DFT results

Q: What does rev-vdW-DF2 give for O_ad on NiSi(010) (mixed Ni/Si termination) (axes b < a < c, 1.7 O atoms/nm², most stable site)?
A: The frozen-host frequency of the lowest-lying of the three vibrational modes of the oxygen atom is 185 cm⁻¹, the O vibrational frequency (second highest of three modes, frozen lattice) is 494 cm⁻¹ and the largest of the three oxygen vibration frequencies in the rigid-lattice approximation is 528 cm⁻¹.